| Crystal | Space group | Theory | Shear modulus [GPa] | Elastic modulus (E) [GPa] |
|---|---|---|---|---|
| Sn₈Mn₁₆Nb₇Ta | Fm-3m | r2SCAN | 48 | 126 |
| Ni₂MgCuO₄ | C2/m | r2SCAN+U | 86 | 224 |